Calculated properties

α-cristobalite SiO2(101) with a single-silanol density of 4.9 nm⁻², band of the symmetric O-H stretch of hydrogen-bonded OH2 bonded to La (one mode per cell) at the reacting site before the step La-O-H* + HfCl4 → La-O-HfCl3* + HCl (earlier: LaCp3 binds at O-H and loses Cp as CpH, then H2O replaces the grafted group's Cp with OH, releasing CpH (twice)), 1.6 nm² supercell | r2SCAN+rVV10 (remark: not checked against measurements; other bonds also changed, which the equation doesn't show) | IR band intensity per simulation cell (electric field along the surface normal) 62 km/mol
clean Mo(110), band of the skeletal bend at C bonded to O and W (mixed with the skeletal bend at W bonded to five C and four Mo; skeletal bend at C bonded to three Mo, O and W; 3 modes per cell) at the reacting site after the step W(CO)6 → W(CO)5* + CO*, 1.1 nm² supercell | PBEsol (remark: not checked against measurements; the product may have lower forms) | IR band intensity per simulation cell (electric field along the surface normal) 13 km/mol
OH-terminated α-Al2O3(0001) with 15.3 bridging OH nm⁻², band of the umbrella of CH3 bonded to Al (the lower in wavenumber of 2 such; one mode per cell) at the reacting site after the step O-SiMe3* + Al2Me6 → O-Al2Me5* + SiMe4 (earlier: SiMe3(NMe2) binds at O-H and loses NMe2 as HNMe2), 1.4 nm² supercell | PBEsol (remark: not checked against measurements; the product may have lower forms; rough, from few k-points) | IR intensity per cell summed over both in-plane directions 190 km/mol
clean Ru(0001), band of the Al-C stretch of CH3 bonded to Al (one mode per cell) at the reacting site after the step AlMe2(OiPr) → AlMe(OiPr)* + Me*, 1.0 nm² supercell | r2SCAN+rVV10 (remark: not checked against measurements; the product may have lower forms) | IR band intensity per simulation cell (electric field along the surface normal) 9.9 km/mol
otherwise H-covered Si(110), band of the antisymmetric deformation of CH3 bonded to Si (2 modes per cell) at the reacting site before the step SiH2CH3* → SiH* + CH4(g) (at two bonded surface atoms (Si-SiH2CH3 and Si-H)), 1.3 nm² cell | rev-vdW-DF2 (remark: not checked against measurements) | IR band intensity per simulation cell (electric field along the surface normal) 0.8 km/mol
clean Ir(111), band of the rock of GeH3 bonded to Ir (mixed with the bend of IrH bonded to 9 Ir; 2 modes per cell) at the reacting site after the step GeH4 → GeH3* + H*, 1.0 nm² supercell | r2SCAN+rVV10 (remark: not checked against measurements; the product may have lower forms) | IR band intensity per simulation cell (electric field along the surface normal) 0.0 km/mol
W(110)-(2×1)-O with O in threefold hollows at half-monolayer coverage, band of the W-O stretch of O bonded to Hf and two W (one mode per cell) at the reacting site after the step HfCl4 → HfCl3* + Cl*, 1.1 nm² supercell | rev-vdW-DF2 (remark: not checked against measurements; the product may have lower forms) | IR band intensity per simulation cell (electric field along the surface normal) 4.9 km/mol
Si0.5Ge0.5(100), with OH on each dimer's Si and H on its Ge, on alternate sides of the row, band of the Si-O stretch of O bonded to Mo and Si (mixed with the Mo-O stretch of O bonded to Mo and Si; bend of GeH bonded to three Si; one mode per cell) at the reacting site after the step O-H* + MoO2Cl2 → O-MoO2Cl* + HCl, 1.2 nm² cell | PBEsol (remark: not checked against measurements; one random arrangement of the alloy; the product may have lower forms) | IR band intensity per simulation cell (electric field along the surface normal) 0.6 km/mol
fluorinated hexagonal La2O3(0001), with 15.0 F per nm², band of the antisymmetric La-O stretch of O bonded to three La (one mode per cell), 1.2 nm² supercell | rev-vdW-DF2 (remark: not checked against measurements; one of several forms of this termination) | IR band intensity per simulation cell (electric field along the surface normal) 46 km/mol
amorphous Si3N4 with 4.3 NH2 and 4.3 NH per nm², band of the antisymmetric Hf-Cl stretch of Cl bonded to Hf (mixed with the Hf-N stretch of NH2 bonded to Hf and Si; one mode per cell) at the reacting site after the step N-H* + HfCl4 → N-HfCl3* + HCl, 1.2 nm² cell | r2SCAN+rVV10 (remark: not checked against measurements; one small patch, and a learned potential made the glass; the product may have lower forms; less sure, as it couples to atoms that were held) | IR band intensity per simulation cell (electric field along the surface normal) 18 km/mol
amorphous InGaZnO4 surface with 6.9 OH groups per nm², band of the bend of OH bonded to Ga and In (mixed with the bend of OH bonded to two Zn; the 3rd highest in wavenumber of 4 such; one mode per cell) at the reacting site before the step O-H* + O-WF5* → (O)2WF4* + HF (earlier: WF6 binds at O-H and loses F as HF), 1.2 nm² supercell | PBEsol (remark: not checked against measurements; one small patch, and a learned potential made the glass) | IR band intensity per simulation cell (electric field along the surface normal) 1.5 km/mol
hydroxylated m-HfO2(-111) surface (OH coverage: 2.3 nm⁻² terminal, 2.3 nm⁻² bridging), band of the wag of CH2 bonded to two C (mixed with the bend of CH bonded to two C and Ru; C-C stretch of CH bonded to two C and Ru; one mode per cell) at the reacting site after the step O-H* + Ru(EtCp)(dmpd) → O-Ru(EtCp)* + Hdmpd (dmpd = 2,4-dimethylpentadienyl), 1.3 nm² supercell | PBEsol (remark: not checked against measurements; the product may have lower forms) | IR band intensity per simulation cell (electric field along the surface normal) 3.8 km/mol
bare (110) surface of rutile SnO2, band of the Mo-O stretch of O bonded to Mo (one mode per cell) at the reacting site after the step MoO2Cl2 → MoO2Cl* + Cl*, 1.3 nm² supercell | PBEsol (remark: not checked against measurements; the product may have lower forms) | IR band intensity per simulation cell (electric field along the surface normal) 72 km/mol
(0001) face of 4H-SiC with each surface silicon capped by a single OH group, band of the bend of OH bonded to Hf and Si (2 modes per cell) at the reacting site after the step O-H* + HfCl4 → O-HfCl3* + HCl, 1.0 nm² supercell | PBEsol (remark: not checked against measurements; an idealized termination; the product may have lower forms) | IR band intensity per simulation cell (electric field along the surface normal) 150 km/mol